intermetallic Pd<sub>2</sub>CoSn<sub>4</sub> [#12] by r2SCAN => mean Co-site bond distance (CN = 8) 2.664 Å